Lu2NS (P63/mmc), (10-12) surface by DFT-r2SCAN → surface energy γ 1.40 J m⁻²
Hf2Se (Pnnm) by DFT-r2SCAN → average volume per atom 19.5 Å3/atom
Heusler Cu2ZrAl (Fm-3m) by DFT-PBEsol → volumetric mass density 6.93 g/cm^3, energy above the convex hull of competing phases 1 meV/atom, D(E_F) 0.32 per eV per atom
tetragonal spinel Mn2TiO4 by derived from Berry phases for the Born charges (r²SCAN+U) → largest principal Born effective charge of Ti 6.27 e
hexagonal La2Zn3Al6 (P-62m, hexagonal) by DFT-r2SCAN → formation energy from the elements -0.42 eV/atom
orthorhombic La5Ni6In11 (Cmmm, orthorhombic) by DFT-r2SCAN → average volume per atom 22.0 Å3/atom
rhombohedral LiLaTe2 (R-3m, rhombohedral) by DFT-r2SCAN → formation energy from the elements -1.60 eV/atom
orthorhombic Tc2Co (Cmcm, orthorhombic), (151)-oriented surface by DFT-r2SCAN → surface energy γ 2.77 J m⁻²
orthorhombic ordered Mg0.75Cd0.25S (Pmn21, orthorhombic) by r²SCAN+rVV10 → hydrostatic piezoelectric coefficient d_h 0.4 pC/N, minimum principal strain per unit electric field along the polar axis -5.7 pC/N, highest piezoelectric charge constant in shear 16.1 pC/N, k²_max (thickness-shear mode) 8.73 %
monoclinic Sr2YOsO6 (P21/c, monoclinic) by DFT-r2SCAN → volumetric mass density 6.63 g/cm^3, energy above the convex hull of competing phases -56 meV/atom, cohesive energy 6.04 eV/atom
orthorhombic Sr2CaRh (Cmcm, orthorhombic) by r²SCAN+rVV10 → B_0 23 GPa
monoclinic LiFeGe2O6 (C2/c, monoclinic) by r²SCAN+U → formation energy from the elements -1.94 eV/atom
hexagonal Y2InN (P63/mmc, hexagonal) by DFT-r2SCAN → magnetic moment 0.00 μB/atom
spinel MnFe2O4 (Fd-3m), start: r²SCAN+U by DFT (r²SCAN+U) → band gap of the r2SCAN+U starting point for G0W0 0.93 eV
Cu3TaTe4 (P-43m) by an optimally tuned hybrid (PBE-based, with a spin-orbit correction) → min. direct gap minus E_g (optimally tuned hybrid DFT) 0.59 eV
hexagonal ScMgTl (P63/mmc, hexagonal) by DFT-r2SCAN → volumetric mass density 6.81 g/cm^3, energy above the convex hull of competing phases -37 meV/atom, cohesive energy 2.91 eV/atom, D(E_F) 0.17 per eV per atom
kesterite Cu2ZnSnS4 by perturbation theory (r²SCAN) → AMSET input high-frequency relative permittivity 9.3
Zr6CoGa2 (P-62m), (21-30) surface by DFT-r2SCAN → surface energy γ 1.79 J m⁻²
trigonal Ge2Te3 (P-31m, trigonal) by vdW-DF-cx → formation energy from the elements -0.03 eV/atom
γ-In2Se3 (P61, hexagonal) by DD-r²SCANH with spin-orbit coupling → computed energy band gap 2.26 eV; vs measured: band gap = 1.81 eV (γ)
ZnInAsTe (R3m) by Boltzmann equation in r²SCAN → coherence fraction κ_C/(κ_P + κ_C) at room temperature from r2SCAN BTE calculations 0.57 %, lattice thermal conductivity anisotropy ratio κ_max/κ_min at room temperature (BTE, r2SCAN) 1.24, lattice thermal conductivity along the least conductive direction at room temperature (BTE, r2SCAN) 10.14 W m⁻¹ K⁻¹, mean ratio of phonon line width to phonon frequency at room temperature (DFT-BTE, r2SCAN) 1.53 %, avg. lattice thermal conductivity (LTC) at room temperature with the r2SCAN meta-GGA 11.77 W m⁻¹ K⁻¹
MgHg3Se4 (I-42m) by HSE06 with spin-orbit coupling → offset of the lowest direct bandgap above the fundamental bandgap (HSE06 hybrid functional with spin–orbit interaction) 0.00 eV, decrease in the HSE06 bandgap on including SOC 0.12 eV
tetragonal Sc3ZrCu2 (P4/mmm, tetragonal) by DFT-r2SCAN → shear modulus 42 GPa, tensile modulus 108 GPa
monoclinic SrZnB2O5 (C2, monoclinic), (001)-oriented surface by DFT-r2SCAN → surface energy γ 0.67 J m⁻²
Na5VO5 (Pbcm) by DFT-r2SCAN → shear modulus 29 GPa, tensile modulus 72 GPa
cubic Re12Os17 (I-43m, cubic) by DFT-r2SCAN → average volume per atom 14.7 Å3/atom
alpha-quartz SiO2 by DFT-r2SCAN → computed energy band gap 6.60 eV; vs measured: band gap = 8.9 eV (α-quartz)
Mg6Se5S (C2/m) by strained cells' levels (r²SCAN, without spin-orbit coupling) → hole deformation potential 2.8 eV
orthorhombic MgGeN2 (Pna21), temperature: 300, mass of: Mg, mass: 72.6 by Boltzmann equation in r²SCAN, with Mg's mass set to 72.6 → off-diagonal share of the phonon thermal conductivity at room temperature from r2SCAN Boltzmann transport with one atomic species assigned a different mass 0.41 %, Γ_4ph/Γ_total of heat-carrying phonons at room temperature (r2SCAN, BTE, mass of one element changed) 2.4 %, κ-weighted median phonon MFP at room temperature with mass substitution on one element (Boltzmann transport, r2SCAN meta-GGA) 325.6 nm, BTE-calculated LTC along the a axis at room temperature using r2SCAN with one element assigned a different mass 50.10 W m⁻¹ K⁻¹, κ_l,b (300 K, BTE, r2SCAN, mass substitution on one element) 51.59 W m⁻¹ K⁻¹, c-axis lattice thermal conductivity at room temperature from the Boltzmann transport equation in r2SCAN with the atomic mass of one element altered 53.19 W m⁻¹ K⁻¹
rhombohedral Li3Sn4Se8 (R-3m, rhombohedral), element: Sn by r²SCAN+rVV10, calibrated → tin-119 chemical isomer shift 2.45 mm/s
ScAl2Ge2 (P-3m1), wavelength: 633, thickness: 10 by r²SCAN, from the optical spectrum → ω_p,intra 4.46 eV
Zr4InC2 (Cmcm) by DFT-r2SCAN → shear modulus 93 GPa, tensile modulus 232 GPa